DFT results

According to LAK on r²SCAN geometries, a Ga atom (neighbours O at 1.84, 1.88, 1.95 and 1.97 Å; H at 1.80 Å; nearest metal Ga at 2.76 Å; 1.8 Å from the defect) at interstitial H (charge -1; as H on metal; nearest metals Ga at 1.8 Å, In at 2.0 Å, In at 2.1 Å, Ga at 3.0 Å and Ga at 3.6 Å) in amorphous In-Ga-O with In:Ga = 1:2 (remark: such values missed their lab check; a learned potential made the glass; usually not the lowest form at this charge) has a quadrupole coupling C_Q of ⁷¹Ga of -18.2 MHz and a field-gradient asymmetry η of 0.41.
According to r2SCAN, a Ga atom (bonded to 4 O at 1.83 to 1.94 Å) in amorphous indium gallium zinc oxide with an atomic ratio of In:Ga:Zn = 4:1:1 (melt-quench model no. 6, without defects) (remark: such values missed their lab check; a learned potential made the glass; the sign means little, as η is near 1) has a quadrupole coupling C_Q of ⁷¹Ga of 16.7 MHz and a field-gradient asymmetry η of 0.98.
At the LAK on r²SCAN geometries level, a Ga atom (bonded to 4 O; 3.66 Å from the defect) at an O vacancy holding two H (charge 0; as two H on metals; the missing O was bonded to 3 Ga; nearest metals Ga at 1.7 Å, Ga at 2.1 Å, Ga at 2.9 Å, Ga at 3.2 Å and Ga at 3.5 Å) in amorphous-phase Ga$_{2}$O$_{3}$ (remark: such values missed their lab check; a learned potential made the glass) shows a quadrupole coupling C_Q of ⁷¹Ga of -24.1 MHz.
At the LAK on r²SCAN geometries level, a Ga atom (bonded to 5 O; 3.71 Å from the defect) at an O vacancy holding two H (charge 0; as two H on metals; the missing O was bonded to 1 In and 2 Ga; nearest metals Ga at 2.0 Å, In at 2.0 Å, Ga at 2.4 Å, Ga at 3.0 Å and Ga at 3.2 Å) in amorphous In-Ga oxide (In:Ga = 1:5) (remark: such values missed their lab check; a learned potential made the glass) shows a quadrupole coupling C_Q of ⁷¹Ga of -22.9 MHz.
At the r2SCAN level, a Ga atom (bonded to 4 O; 3.60 Å from the defect) (the higher in coupling of 2 such) at an O vacancy holding one H (charge +1; as H on metal; the missing O was bonded to 1 Ga and 3 Zn; nearest metals Ga at 1.8 Å, Zn at 2.3 Å, Zn at 2.4 Å, Zn at 2.5 Å and Zn at 3.6 Å) in amorphous Ga-Zn oxide (Ga:Zn = 1:2) (remark: such values missed their lab check; a learned potential made the glass) shows a quadrupole coupling C_Q of ⁷¹Ga of 18.0 MHz and a field-gradient asymmetry η of 0.24.
At the HSE06 on r²SCAN geometries level, a Ga atom (bonded to 5 O; to 4 O without the defect; 3.77 Å from the defect) at an O vacancy (charge 0; the missing O was bonded to 2 Ga and 1 Zn; nearest metals Ga at 1.5 Å, Ga at 1.6 Å, Zn at 2.3 Å, Zn at 3.3 Å and Ga at 3.6 Å) in amorphous Ga-Zn-O with Ga:Zn = 1:1 (remark: such values missed their lab check; a learned potential made the glass) shows a quadrupole coupling C_Q of ⁷¹Ga of -18.9 MHz.
According to LAK on r²SCAN geometries, a Ga atom (bonded to 4 O; 3.12 Å from the defect) at an O vacancy with one H 3.5 Å away (charge -1; as H on metal; the missing O was bonded to 1 Ga and 3 Zn; the metals nearest to the vacant site are Zn at 1.5 Å, Ga at 1.7 Å, Zn at 2.0 Å, In at 3.3 Å and Ga at 3.5 Å) in amorphous indium gallium zinc oxide with an atomic ratio of In:Ga:Zn = 3:2:1 (remark: such values missed their lab check; a learned potential made the glass; metals trap two of the electrons, and in HSE06 such forms are almost never as stable as charge +1) has a quadrupole coupling C_Q of ⁷¹Ga of 12.9 MHz.
According to r2SCAN, a Ga atom (bonded to 4 O at 1.84 to 1.92 Å) in amorphous indium gallium zinc oxide with an atomic ratio of In:Ga:Zn = 1:4:1 (melt-quench model no. 5, without defects) (remark: such values missed their lab check; a learned potential made the glass) has a quadrupole coupling C_Q of ⁷¹Ga of 23.1 MHz and a field-gradient asymmetry η of 0.53.
According to LAK on r²SCAN geometries, a Ga atom (bonded to 6 O; 2.43 Å from the defect) at interstitial H (charge +1; as a hydroxyl; nearest metals Ga at 2.4 Å, In at 2.6 Å, In at 2.7 Å, In at 2.8 Å and In at 3.1 Å) in amorphous In-Ga-O with In:Ga = 3:1 (remark: such values missed their lab check; a learned potential made the glass) has a quadrupole coupling C_Q of ⁷¹Ga of 13.4 MHz.
According to HSE06 on r²SCAN geometries, a Ga atom (bonded to 4 O; 3.97 Å from the defect) at an O vacancy (charge 0; the missing O was bonded to 2 Ga and 2 Zn; nearest metals Ga at 1.5 Å, Zn at 1.6 Å, Zn at 2.3 Å, Ga at 2.7 Å and Ga at 3.5 Å) in amorphous indium gallium zinc oxide with an atomic ratio of In:Ga:Zn = 1:3:6 (remark: such values missed their lab check; a learned potential made the glass) has a quadrupole coupling C_Q of ⁷¹Ga of 15.9 MHz.
At the HSE06 on r²SCAN geometries level, a Ga atom (bonded to 4 O and 1 H; to 4 O without the defect; 1.79 Å from the defect) at an O vacancy holding two H (charge 0; as two H on metals; the missing O was bonded to 1 Ga and 3 Zn; nearest metals Zn at 1.7 Å, Zn at 2.0 Å, Ga at 2.3 Å, Zn at 2.9 Å and Ga at 3.2 Å) in amorphous In-Ga-Zn oxide (In:Ga:Zn = 1:3:2) (remark: such values missed their lab check; a learned potential made the glass) shows a quadrupole coupling C_Q of ⁷¹Ga of -21.6 MHz.
According to r2SCAN, a Ga atom (bonded to 4 O; to 5 O without the defect; 2.06 Å from the defect) at an O vacancy with one H 2.9 Å away (charge -1; as H on metal; the missing O was bonded to 3 Ga; the metals nearest to the vacant site are Ga at 1.5 Å, Ga at 1.6 Å, Ga at 2.1 Å, Ga at 3.1 Å and Ga at 3.5 Å) in amorphous Ga-Zn-O with Ga:Zn = 5:1 (remark: such values missed their lab check; a learned potential made the glass; metals trap two of the electrons) has a quadrupole coupling C_Q of ⁷¹Ga of -23.8 MHz and a field-gradient asymmetry η of 0.43.
At the r2SCAN level, a Ga atom (bonded to 4 O; 3.28 Å from the defect) at an O vacancy holding one H (charge +1; as H on metal; the missing O was bonded to 2 Ga and 2 Zn; nearest metals Ga at 1.7 Å, Ga at 2.2 Å, Zn at 2.5 Å, Zn at 2.5 Å and Zn at 2.9 Å) in amorphous Ga-Zn-O with Ga:Zn = 2:1 (remark: such values missed their lab check; a learned potential made the glass; the sign means little, as η is near 1) shows a quadrupole coupling C_Q of ⁷¹Ga of -11.6 MHz and a field-gradient asymmetry η of 0.97.
According to r2SCAN, a Ga atom (bonded to 4 O at 1.82 to 1.94 Å) (the higher in coupling of 2 such) in amorphous In-Ga-O with In:Ga = 2:1 (melt-quench model no. 5, without defects) (remark: such values missed their lab check; a learned potential made the glass) has a quadrupole coupling C_Q of ⁷¹Ga of 26.8 MHz and a field-gradient asymmetry η of 0.72.
According to HSE06 on r²SCAN geometries, a Ga atom (bonded to 5 O; 3.93 Å from the defect) at an O vacancy holding two H (charge 0; as two H on metals; the missing O was bonded to 2 Ga and 1 Zn; nearest metals Zn at 1.7 Å, Ga at 1.9 Å, Ga at 2.1 Å, Ga at 3.1 Å and Zn at 3.3 Å) in amorphous indium gallium zinc oxide with an atomic ratio of In:Ga:Zn = 1:2:1 (remark: such values missed their lab check; a learned potential made the glass) has a quadrupole coupling C_Q of ⁷¹Ga of 10.7 MHz.
According to r2SCAN, a Ga atom (bonded to 4 O; 3.37 Å from the defect) at an O vacancy with one H 3.9 Å away (charge -1; as H on metal; the missing O was bonded to 1 In, 2 Ga and 1 Zn; the metals nearest to the vacant site are Zn at 1.5 Å, Ga at 1.8 Å, Ga at 2.1 Å, Zn at 2.6 Å and In at 3.6 Å) in amorphous In-Ga-Zn oxide (In:Ga:Zn = 2:3:1) (remark: such values missed their lab check; a learned potential made the glass; metals trap two of the electrons, and in HSE06 such forms are almost never as stable as charge +1) has a quadrupole coupling C_Q of ⁷¹Ga of -14.4 MHz and a field-gradient asymmetry η of 0.82.
At the r2SCAN level, a Ga atom (bonded to 4 O at 1.82 to 1.88 Å) in amorphous In-Ga oxide (In:Ga = 1:1) (defect-free, quenched sample 7) (remark: such values missed their lab check; a learned potential made the glass) shows a quadrupole coupling C_Q of ⁷¹Ga of 10.4 MHz and a field-gradient asymmetry η of 0.44.
According to LAK on r²SCAN geometries, a Ga atom (bonded to 4 O; 3.76 Å from the defect) at an O vacancy (charge +2; the missing O was bonded to 4 Zn; nearest metals Zn at 1.9 Å, Zn at 2.0 Å, Zn at 2.2 Å, Zn at 2.5 Å and Zn at 3.4 Å) in amorphous indium gallium zinc oxide with an atomic ratio of In:Ga:Zn = 1:1:4 (remark: such values missed their lab check; a learned potential made the glass; includes a lasting rearrangement of the glass) has a quadrupole coupling C_Q of ⁷¹Ga of -10.6 MHz.
According to r2SCAN, a Ga atom (bonded to 4 O; 3.11 Å from the defect) at interstitial H (charge -1; as H on metal; nearest metals In at 1.8 Å, In at 2.2 Å, Zn at 2.4 Å, Ga at 3.1 Å and Ga at 3.3 Å) in amorphous-phase InGaZnO$_{4}$ (remark: such values missed their lab check; a learned potential made the glass; usually not the lowest form at this charge; includes a lasting rearrangement of the glass) has a quadrupole coupling C_Q of ⁷¹Ga of -18.0 MHz and a field-gradient asymmetry η of 0.76.
According to r2SCAN, a Ga atom (bonded to 4 O; 3.09 Å from the defect) at interstitial H (charge -1; as a hydroxyl; nearest metals In at 2.6 Å, In at 2.6 Å, In at 2.6 Å, Ga at 2.7 Å and Zn at 2.9 Å) in amorphous indium gallium zinc oxide with an atomic ratio of In:Ga:Zn = 5:1:6 (remark: such values missed their lab check; a learned potential made the glass; it may ionize in a larger cell; metals trap two of the electrons, and in HSE06 such forms are almost never as stable as charge +1; includes a lasting rearrangement of the glass; the sign means little, as η is near 1) has a quadrupole coupling C_Q of ⁷¹Ga of 22.5 MHz and a field-gradient asymmetry η of 0.93.
According to r2SCAN, a Ga atom (bonded to 5 O; 3.85 Å from the defect) at an O vacancy holding two H (charge 0; as two H on metals; the missing O was bonded to 4 In; nearest metals In at 2.1 Å, In at 2.2 Å, In at 2.4 Å, In at 2.6 Å and In at 3.8 Å) in amorphous indium gallium zinc oxide with an atomic ratio of In:Ga:Zn = 3:1:1 (remark: such values missed their lab check; a learned potential made the glass; the structure isn't a minimum in HSE06) has a quadrupole coupling C_Q of ⁷¹Ga of -17.2 MHz and a field-gradient asymmetry η of 0.76.
According to HSE06 on r²SCAN geometries, a Ga atom (bonded to 4 O; 2.84 Å from the defect) at interstitial H (charge -1; as H on metal; nearest metals Ga at 1.6 Å, In at 2.6 Å, Ga at 2.7 Å, Zn at 2.7 Å and Ga at 2.8 Å) in amorphous indium gallium zinc oxide with an atomic ratio of In:Ga:Zn = 2:1:1 (remark: such values missed their lab check; a learned potential made the glass; usually not the lowest form at this charge) has a quadrupole coupling C_Q of ⁷¹Ga of -19.8 MHz.
According to LAK on r²SCAN geometries, a Ga atom (bonded to 5 O; 2.71 Å from the defect) at interstitial H (charge +1; as a hydroxyl; nearest metals Zn at 2.4 Å, Zn at 2.5 Å, In at 2.5 Å, Ga at 2.7 Å and In at 2.7 Å) in amorphous indium gallium zinc oxide with an atomic ratio of In:Ga:Zn = 2:1:3 (remark: such values missed their lab check; a learned potential made the glass; includes a lasting rearrangement of the glass; the sign means little, as η is near 1) has a quadrupole coupling C_Q of ⁷¹Ga of 14.7 MHz.